α-cristobalite SiO2(101) with 4.9 single silanols per nm², reaction O-Mn(EtCp)* + N2H4 → O-Mn(NHNH2)* + EtCpH (co-reactant's ligand exchange; following O-H* + Mn(EtCp)2 → O-Mn(EtCp)* + EtCpH; the grafted Mn is bonded to one O and one OH of the surface), 1.63 nm² cell / rev-vdW-DF2//r2SCAN+rVV10 (remark: r2SCAN+rVV10 missed its lab check on barriers) / surface reaction barrier from the adsorbed reactant, E_act: 0.91 eV / ΔE‡ measured from the infinitely separated reactants: 0.08 eV / reverse reaction barrier relative to the adsorbed product state: 0.27 eV / max(Ej − Ei) over all states i and later states j of the reaction path, including the desorbed state: 1.46 eV
iridium monosilicide (#62), MnP prototype, b < a < c setting, pure shear stress on (001) along [010], other strains free to relax / DFT-r2SCAN / min. Ir-Si distance at max. stress (neighbors defined at zero strain): 2.36 Å / largest separation of initially neighbouring iridium and silicon atoms at the highest stress reached: 2.68 Å / shortest Si–Si bond length at peak stress among bonds present in the unstrained crystal: 2.59 Å / max. Si-Si interatomic distance at max. stress (zero-strain neighbor list): 2.81 Å / shortest Ir–Ir bond length at peak stress among bonds present in the unstrained crystal: 2.83 Å / max. Ir-Ir interatomic distance at max. stress (zero-strain neighbor list): 2.83 Å
reaction Ir(Me-amd)(CO)2* + O* → Ir(Me-amd)(CO)* + CO2* on Ir(111) precovered with 7.4 O per nm², 1.61 nm² cell, Me-amd: N,N'-dimethylacetamidinate / harmonic transition-state theory on r2SCAN+rVV10//rev-vdW-DF2 (remark: the same calculation in rev-vdW-DF2 missed its lab check on clean surfaces' barriers; the barrier may be too high, as the path starts above the reactants' lowest state; the barrier may be too low, as DFT didn't follow the whole path; DFT didn't follow the whole path; may be too fast, as any rise to the separated fragments isn't counted) / log10 k_fwd (s⁻¹ per site, unit coverages) at 200 °C: -5.2 / log10 k_fwd (s⁻¹ per site, unit coverages) at 300 °C: -1.8 / log10 k_fwd (s⁻¹ per site, unit coverages) at 400 °C: 0.7
gallium phosphide, Ga-site Os, charge 0, spin 1/2, about C3v symmetry, nucleus: P with 4 Ga at 2.36 Å, 6.0 Å from the atom with the most spin, mean of 3 alike / DFT-HSE06 / N↑ − N↓ in the atom's Voronoi cell: 0.019 electrons / s-projected spin magnetization within the atom's PAW sphere: 0.003 electrons / integrated p spin density inside the atomic PAW sphere: 0.009 electrons
SiH3OCH3/ZrSi2(021) (c < a < b setting, Si-terminated) / RPBE//rev-vdW-DF2 (remark: the same calculation in rev-vdW-DF2 missed its lab check) / chemisorption or physisorption energy (negative if bound): 0.13 eV / formation energy relative to CH4(g), H2O(g), SiH4(g) and H2(g): 0.91 eV
clean Co(0001) surface, surface Co atom (bonded to 9 Co, and to Cl and W of the adsorbate; 0.2 Å above the adsorbate-free surface's top heavy atom; one of 3 alike) beside intact adsorbed WCl5, coverage 1.19 × 10¹⁴ cm⁻² / r2SCAN ΔSCF on r2SCAN+rVV10 geometries (remark: its lab check passed, but had no case like this; about the mean of a spin-split line) / Co 2p3/2 binding energy shift relative to the substrate peak: -0.14 eV / Co 2p3/2 BE shift from the substrate line (initial-state part only): -0.13 eV / final-state term of ΔEB(Co 2p3/2) relative to the substrate peak: -0.01 eV
gallium zinc oxide (amorphous, 2 Ga per 1 Zn), Zn atom (bonded to 4 O; 3.71 Å from the defect) at an O vacancy holding one H (charge -1; as H on metal; the missing O was bonded to 3 Ga; nearest metals Ga at 1.2 Å, Ga at 1.8 Å, Ga at 2.8 Å, Ga at 2.9 Å and Zn at 3.5 Å) / LAK on r2SCAN geometries (remark: such values missed their lab check; a learned potential made the glass; metals trap two of the electrons; the sign means little, as η is near 1) / electric quadrupole interaction constant C_Q(⁶⁷Zn): 27.6 MHz
(100) surface of Si0.5Ge0.5 in the 2×1 reconstruction with one F at each end of every dimer, etch step (*Si)GeF3 + *Ge-F → *Si + *Ge + GeF4(g) (GeF4 leaving, with a neighbour's F; once the site has reacted with 2 F2), at the Ge that starts bonded to F at 1.70, F at 1.76, F at 1.76, F at 2.27 and Si at 2.37 Å, whose 2.37 Å bond breaks, 1.22 nm² cell / HSE06-D3(BJ)//r2SCAN+rVV10 (remark: its k-points omit Γ, so the gap may be too wide; may include the relief of strain in an etched pit; one random arrangement of the alloy) / theoretical electronic gap of the thin product slab (surface states included, no gas-phase products present): 1.04 eV / position of the slab's highest occupied electronic level after the step and loss of any gaseous product (vacuum level set to zero): -7.22 eV / vacuum-aligned lowest unoccupied level of the product slab, free of gaseous products: -6.18 eV